Computed values

Within ωB97M-V/SMD//B3LYP-D4, H<sub>2</sub>O<sub>2</sub>/HCl oxidation of the Si-Si bond in SiH(OSiH<sub>3</sub>)<sub>2</sub>-SiH<sub>3</sub>, a cluster model of the native oxide on silicon, in water (3 extra explicit H2O, preassociated etchant at 1 mol/L, concerted oxidation) (remark: this method missed its lab check) is found to have a maximum Gibbs energy rise from the reactants or any minimum to a later transition state at 25 °C of 117.2 kJ mol⁻¹ and a log10 of the Eyring rate constant per bond (s⁻¹) at 25 °C and 1 M preassociated etchant of -7.7.
Within HSE06 on r2SCAN geometries, a Zn atom (bonded to 4 O; 3.96 Å from the defect) at an O vacancy holding two H (charge 0; as two H on metals; the missing O was bonded to 4 Zn; nearest metals Zn at 1.6 Å, Zn at 2.1 Å, Zn at 2.1 Å, Zn at 2.7 Å and Zn at 3.5 Å) in amorphous gallium-zinc oxide (1:5 Ga:Zn) (remark: such values missed their lab check; a learned potential made the glass; includes a lasting rearrangement of the glass) is found to have a QCC C_Q for Zn-67 of 24.5 MHz.
C migration by the interstitial mechanism in VSi2 [P6222] (at the highest saddle for diffusion within the (001) plane, C next to 2 Si and 2 V) was studied in r²SCAN (remark: rough, from a coarse k-mesh), where its V<sub>rel</sub> equals 12.1 Å3.
A surface N atom (bonded to 5 Ti, and to W of the adsorbate; 0.1 Å below the adsorbate-free surface's top heavy atom) beside the adsorbed product of the step WF5* → WF4* + F* (earlier: WF6 dissociates at its bond to F) on bare TiN(100) (coverage 0.86 per nm²) was studied in RPBE ΔSCF on r2SCAN+rVV10 geometries (remark: its lab check passed, but had no case like this; the product may have lower forms), where its N 1s binding energy (referenced to the Fermi level, calibrated to one measured line) equals 397.64 eV and its N 1s core-level shift with respect to the substrate line equals 0.42 eV.
Within G0W0@ωB97X-D3(BJ)//ωB97X-D3(BJ), gaseous BH2(NiPr2) (name: (diisopropylamino)borane) is found to have an ionization energy of occupied level 7, counted from the highest, degenerate levels grouped of 13.8 eV, an ionization energy of occupied level 8, counted from the highest, degenerate levels grouped of 14.3 eV, an ionization energy of occupied level 9, counted from the highest, degenerate levels grouped of 14.7 eV, an ionization energy of occupied level 10, counted from the highest, degenerate levels grouped of 15.0 eV, an ionization energy of occupied level 11, counted from the highest, degenerate levels grouped of 15.4 eV and an ionization energy of occupied level 12, counted from the highest, degenerate levels grouped of 16.3 eV.
Within finite-field PBEsol, those unreacted Si-H bonds that were held in place (13 per cell) around the step H2O(g) → OH* + H* (at the two atoms of one dimer (bare Si and bare Ge)) on otherwise H-terminated Si(001)-2×1 (cell covering 2.4 square nanometres) (remark: not checked against measurements; the product may have lower forms; each bond is taken as a local mode) is found to have a total infrared stretching intensity after the reaction step, polarised perpendicular to the surface of 170 km/mol.
Within HISS, a •N≡Ga3 dangling bond with an added F, near the interface of Si<sub>3</sub>N<sub>4</sub> on polar-face GaN (1.1 Å inside GaN from interface 2, Si<sub>3</sub>N<sub>4</sub>/GaN on the (000-1) N face) (remark: one site in one model; the site was built around H, so may be tight; a lower structure may be missing; the passivant doesn't stay bonded at the defect; the defect moves or rebonds away from this site; not checked against measurements) is found to have a dissociation energy for release of a free F atom, defect charge q = -1 in both initial and final states of 2.35 eV, an energy cost of removing the bound F as a free atom with E<sub>F</sub> at mid-gap of GaN of 2.35 eV and a F binding energy relative to the gas-phase atom (positive when bound, electron chemical potential at the GaN CBM) of 4.04 eV.
Within HSE06-D3(BJ) on r2SCAN+rVV10 geometries, one C atom on free-standing monolayer 1H-WS2 with two S vacancies, one in each face and as close as they can be (remark: r2SCAN+rVV10 missed the one such barrier measured; bonds of the sheet break open; partly strain, at r2SCAN+rVV10's lattice constant) is found to have an E(TS) − E(sheet) − E(free atom) for passage through the sheet of -7.83 eV and a TS energy for passing through the layer relative to the pristine-layer adatom of -6.11 eV.
oxidation of the Si-H bond of Si(SiH<sub>3</sub>)F<sub>2</sub>-H by H<sub>2</sub>O<sub>2</sub> in F⁻-containing aqueous solution, Si(SiH<sub>3</sub>)F<sub>2</sub>-H modelling Si (3 extra waters included explicitly, relative to the preassociated etchant at 1 M, multistep oxidation path) was studied in PBE0-D3(BJ)/SMD//B3LYP-D4 (remark: this method missed its lab check), where its G<sub>rel</sub> of the reactant complex (RC) at 25 °C, with the infinitely separated reactants set to zero equals 21.4 kJ mol⁻¹, its ΔG‡(TS1) vs. separated reactants (Si–O formation + H transfer, 25 °C) equals 26.7 kJ mol⁻¹, its ΔG<sub>IM</sub> relative to the sum of the isolated reactants (adduct intermediate, T = 25 °C) equals 3.3 kJ mol⁻¹, its Gibbs energy of the second transition state relative to the separated reactants (Si-F forms, H-O forms, Si-H breaks, O-O breaks and H transfer, 25 °C) equals 43.9 kJ/mol and its relative Gibbs energy of the post-reaction complex (25 °C, separated reactants as zero) equals -463.1 kJ mol⁻¹.
the gas-phase reaction InH2(SiH3) → InH2 + SiH3 was studied in a collision-limit estimate on ωB97M(2)//PBE0-D3(BJ) (remark: not checked against measurements), where its log10 k<sub>∞</sub> (s⁻¹), upper bound, 200 °C equals -12.2, its log10 k<sub>∞</sub> (s⁻¹), upper bound, 300 °C equals -7.2 and its log10 k<sub>∞</sub> (s⁻¹), upper bound, 400 °C equals -3.6.
A free-standing 0.84 nm diameter [001] nanowire of RhSi [Pnma] (26 atoms per repeat, as Rh13Si13) was studied in r²SCAN, where its broken-bond fraction of the ideal bulk-truncated structure (bulk bonds ≤ 2.89 Å) equals 28 % and its share of atoms with fewer nearest neighbours than in the bulk (ideal cut) equals 73 %.
Mn diffusion along the coincidence-site-lattice interface between Ru(0001) and Ti-terminated TiN(111) (periodic interface cell with 16:13 surface cells, 13.9° between the lattices, TiN strain 0.3% × 0.3%) was studied in GGA-PBEsol (remark: the same calculation in r2SCAN missed its lab check; an idealized interface), where its segregation energy relative to the most stable site in bulk Ru (negative = favourable) equals -0.09 eV.
Within r2SCAN+rVV10, NH2 adsorbed on bare GaP(110) (coverage 0.80 per nm², intact) is found to have a net Bader charge of the adsorbate of -0.50 e, a shift in the local vacuum level above the surface upon adsorption of -0.17 eV and an absolute Hirshfeld spin moment of the adsorbate of 0.07 μB.
The band of the wag of CH2 bonded to C and Ru (mixed with the bend of CH bonded to two C and Pt; one mode per cell) at the reacting site after the step Pt(MeCp)Me3 → C9H15Pt* + H* (Pt(MeCp)Me3 dissociates at a C-H bond of the ring's methyl) on ruthenium(0001) carrying a quarter monolayer of oxygen in hcp hollows, (2×2) (cell covering 1.0 square nanometres) was studied in rev-vdW-DF2 (remark: not checked against measurements; the product may have lower forms), where its IR intensity per cell with the field normal to the surface equals 0.1 km/mol.
Within PBE0-D3(BJ) on r2SCAN+rVV10 geometries, the reaction Si-O + CH3OH → Si-OCH3 + H-O of one molecule with one Si-O bond in organosilicate glass (SiCOH) with 25% of the bridging O atoms replaced by CH<sub>2</sub> (Si<sub>32</sub>C<sub>16</sub>O<sub>48</sub>H<sub>32</sub> supercell) (attack at the Si of one SiO3C1 unit, 1.62 Å bond taken as typical, leaving O shared by 2 Si with a bridging angle of 143°) (remark: barely checked against measurements; the glass is a bond-switching model; probably about 0.2 eV too low, to judge by coupled cluster on molecules; a higher saddle may lie on the way) is found to have an energy of the activated complex relative to the free gas and the bare glass of 1.80 eV and a reaction barrier measured from the molecule's most stable state beside the bond of 2.35 eV.
An O atom (bonded to 2 In and 1 Ga; 3.34 Å from the defect) at an O vacancy holding one H (charge -1; as H on metal; the missing O was bonded to 1 In and 2 Zn; nearest metals Zn at 1.8 Å, In at 1.9 Å, Zn at 1.9 Å, In at 3.1 Å and Ga at 3.5 Å) in amorphous mixed oxide of indium, gallium and zinc in the atomic proportions 3:1:2 was studied in r²SCAN (remark: not checked against measurements; a learned potential made the glass; it may ionize in a larger cell; metals trap two of the electrons, and in HSE06 such forms are almost never as stable as charge +1; without the cell's charged background, about 0.2 eV higher per unit of positive charge; with the core hole its sign may differ), where its ΔE<sub>B</sub>(O 1s, initial state) with respect to the pristine-film O average equals 0.07 eV and its O 1s binding energy shift in the initial-state approximation, relative to the same atom without the defect equals -0.04 eV.
Within LAK on r2SCAN geometries, a Zn atom (bonded to 4 O; to 3 O without the defect; 3.64 Å from the defect) at interstitial H (charge -1; as H on metal; nearest metals Zn at 1.6 Å, In at 1.9 Å, In at 3.1 Å, In at 3.3 Å and Zn at 3.5 Å) in amorphous mixed oxide of indium, gallium and zinc in the atomic proportions 2:1:3 (remark: such values missed their lab check; a learned potential made the glass; usually not the lowest form at this charge) is found to have a QCC C_Q for Zn-67 of 31.2 MHz.
The Mn<sub>i</sub> defect in cubic SrTiO<sub>3</sub> [Pm-3m] was studied in r2SCAN with HSE06 band edges (remark: a lower state may be missing; such peaks were too low in GaN), where its E<sub>em</sub> (radiative h⁺ capture, initial charge +2) equals 1.84 eV.
Ce(NO<sub>3</sub>)(H<sub>2</sub>O)<sub>8</sub>³⁺ (aq) (tricapped trigonal prismatic, singlet, ligand bound by 1 O; ligand, in any protonation state: nitrate) was studied in ωB97M-V/SMD//B3LYP-D4 with no outer waters, where its Wiberg bond index (WBI) for Ce–O(ligand) equals 0.59, its lowest Wiberg index between cerium and an aqua ligand equals 0.41 and its WBI_max(Ce–OH₂) equals 0.49.
Within GGA-PBEsol, the band of the antisymmetric C-H stretch of CH3 bonded to C (2 modes per cell) at the reacting site after the step O-H* + (O)2Hf(NEtMe)2* → (O)3Hf(NEtMe)* + HNEtMe (earlier: Hf(NEtMe)4 binds at O-H and loses NEtMe as HNEtMe, then the grafted group loses NEtMe as HNEtMe to another O-H) on a-SiO<sub>2</sub> terminated by OH at an areal density of 4.1 nm⁻² (cell covering 1.5 square nanometres) (remark: such values missed their lab check in r2SCAN+rVV10; one small patch, and a learned potential made the glass; the product may have lower forms) is found to have an intensity-weighted mean harmonic frequency of 3036 cm⁻¹.
an N vacancy with added H near the interface of Al2SiO5 on GaN(0001) (0.8 Å into the GaN from interface 2, the N face, (000-1), of GaN against Al2SiO5) was studied in HISS (remark: one site in one model; one charge is only metastable; its depth differs with its charge; the same calculation in HSE06 missed its lab check), where its ε(0/-1) − E<sub>VBM</sub>, GaN equals 4.31 eV.
Within DFT-LDA, HfO<sub>2</sub>:Sr (Pca2₁, 6.25% cation-site substitution, 3.12% of O sites vacant for charge balance) ((111) film, 0% biaxial strain, Hf<sub>30</sub>Sr<sub>2</sub>O<sub>62</sub> SQS cell, homogeneous polarization switching via Pbcm with O crossing the cation planes) (remark: the same calculation in r2SCAN+rVV10 missed its lab check; real films switch at far lower fields) is found to have an intrinsic coercive field for forward switching, from the steepest slope of the energy path of 20.1 MV/cm and an intrinsic coercive field from max. dE/dP along the path, backward switching of 19.0 MV/cm.
Within r²SCAN, an In atom (bonded to 5 O; 3.84 Å from the defect) at an O vacancy holding one H (charge +1; as H on metal; the missing O was bonded to 1 In, 2 Ga and 1 Zn; nearest metals Ga at 1.8 Å, In at 2.0 Å, Ga at 2.6 Å, Zn at 3.1 Å and Ga at 3.2 Å) in amorphous mixed oxide of indium, gallium and zinc in the atomic proportions 3:2:1 (remark: not checked against measurements; a learned potential made the glass; without the cell's charged background, about 0.2 eV higher per unit of positive charge; with the core hole its sign may differ) is found to have a ΔE<sub>B</sub>(In 1s, initial state) with respect to the pristine-film In average of 0.59 eV and an In 1s binding energy shift in the initial-state approximation, relative to the same atom without the defect of -0.24 eV.
Within LC-ωPBE-D3(BJ)/SMD//B3LYP-D4, the reaction of OH⁻ with Ge(OGeH<sub>3</sub>)<sub>2</sub>(GeH<sub>3</sub>)-GeH<sub>3</sub> in water breaking the Ge-Ge bond (cluster model of Ge under native GeOx) (microsolvated by 3 extra waters, 1 mol/L etchant, associative route) (remark: this method missed its lab check) is found to have a G<sub>rel</sub> of the reactant complex (RC) at 25 °C, with the infinitely separated reactants set to zero of 35.6 kJ mol⁻¹, a relative Gibbs energy of TS1 (Ge-O formation, 25 °C, separated reactants taken as zero) of 41.1 kJ mol⁻¹, a Gibbs free energy at 25 °C of adduct intermediate Int1 referenced to the infinitely separated reactants of 33.2 kJ mol⁻¹, a Gibbs free energy of TS2 (Ge–Ge bond cleavage) relative to the separated reactants at 25 °C of 72.3 kJ mol⁻¹, a relative Gibbs energy ΔG of INT2 (bond cleaved, incoming group bound to the central atom, 25 °C, separated reactants as zero) of 65.9 kJ mol⁻¹ and a Gibbs energy ΔG of transition state 3 (hydrogen transfer step) with respect to infinitely separated reactants at 25 °C of 81.9 kJ mol⁻¹.
Within rev-vdW-DF2 on r2SCAN+rVV10 geometries, the reaction La-O + CH3OH → La-OCH3 + H-O of one molecule with one La-O bond in a-LaAlO<sub>3</sub> (attack at the La of one LaO7 unit, on a typical 2.64 Å bond whose leaving O is linked to 2 Al and 1 La at 92° and 113° to it) (remark: the same calculation in r2SCAN+rVV10 missed its lab check on reaction energies; a learned potential made the glass; other bonds change too; the search is unsure in glasses with a metal; the attacked bond doesn't fully break) is found to have a reaction energy ΔE referenced to the isolated molecule and the bare glass, negative if favorable of 2.22 eV.
Al(C<sub>2</sub>H<sub>5</sub>)I<sub>2</sub> on the Al/Cu-terminated (101) facet of the θ phase of CuAl<sub>2</sub> was studied in detailed balance with unit sticking on optB88-vdW//rev-vdW-DF2 (remark: the same calculation in rev-vdW-DF2 missed its lab check on binding energies; some starts fell apart, so it may be short-lived), where its log10 of the thermal desorption rate constant k<sub>des</sub> in s⁻¹ at 200 °C equals -1.8, its log10 of the thermal desorption rate constant k<sub>des</sub> in s⁻¹ at 300 °C equals 1.5 and its log10 of the thermal desorption rate constant k<sub>des</sub> in s⁻¹ at 400 °C equals 3.8.
Within HSE, Al on Si's site next to C on Si's site in 4H-SiC [P63mc] (4H polytype, charge 0, spin 1/2, on the quasi-cubic site of Si and the quasi-cubic site of Si, about C1 symmetry, nucleus: Si with 4 C at 1.87 to 1.94 Å, 1.94 Å from the atom with the most spin) (remark: the isotropic part lacks core polarization) is found to have a weakest principal silicon-29 hyperfine coupling of 25.0 MHz, a ²⁹Si hyperfine parameter A<sub>2</sub> (principal values ordered by magnitude) of 31.4 MHz and a largest-magnitude principal value of the ²⁹Si hyperfine tensor of 33.4 MHz.
an O vacancy whose neighbors include 2 N in place of 2 O, near the interface of a-Al<sub>2</sub>O<sub>3</sub> on a-In<sub>3</sub>GaZn<sub>2</sub>O<sub>8</sub> (z = 0.4 Å into amorphous In<sub>3</sub>GaZn<sub>2</sub>O<sub>8</sub>, with z = 0 at interface 1) was studied in HSE (remark: one site in one model; the glass itself may hold the carrier; involves a charge at which two N have bonded as N2 or its anion; includes a wider rearrangement of the stack; an unsure charge correction; this method missed its lab check), where its (+5/+1) charge transition level above the VBM of amorphous In<sub>3</sub>GaZn<sub>2</sub>O<sub>8</sub> equals 1.83 eV.
Within PBEsol ΔSCF on r2SCAN+rVV10 geometries, a C atom (in C9H21O3Ti; bonded to H, O and 2 C; C-O 1.45 Å, C-C 1.51 to 1.52 Å; one of 2 alike) of the adsorbed product of the step Ti(OiPr)4 → Ti(OiPr)3* + OiPr* on bare TiO<sub>2</sub> anatase (101) surface (at a coverage of 0.86/nm²) (remark: its lab check passed, but had no case like this; the product may have lower forms) is found to have a C 1s binding energy (referenced to the vacuum level of the adsorbate-free surface, calibrated to one measured line) of 291.92 eV.
In on V's site in V2N [P-31m] was studied in r²SCAN, where its partial charge on indium from Bader analysis equals 0.35 e, its atomic magnetic moment of indium equals 0 μB, its V<sub>rel</sub> equals 8.2 Å3, its minimum In-N distance equals 2.20 Å and its minimum In-V distance equals 2.71 Å.
Within r2SCAN on r2SCAN+rVV10 geometries, a surface Cu atom (bonded to 8 Cu, and to O of the adsorbate; level with the adsorbate-free surface's top heavy atom; one of 4 alike) beside intact adsorbed Mo(CO)6 on bare Cu(100) (coverage 0.99 per nm²) (remark: at best metastable, as a reacted form is lower) is found to have a Bader effective charge of copper in the ground state of 0.14 e and a Bader charge on Cu in the core-hole state, including the charge of the hole of 0.61 e.
HCOOH(a) → HCO(a) + OH(a) on Rh(111) precovered with 3.0 × 10¹⁴ CH<sub>2</sub>CHCH<sub>2</sub>/cm² (1.01 nm² of surface per periodic cell) was studied in harmonic transition-state theory on rev-vdW-DF2 (remark: this method missed its lab check on clean surfaces' barriers), where its log10(k<sub>1</sub>/s⁻¹), forward step, T = 200 °C equals 8.8, its log10(k<sub>1</sub>/s⁻¹), forward step, T = 300 °C equals 9.3 and its log10(k<sub>1</sub>/s⁻¹), forward step, T = 400 °C equals 9.8.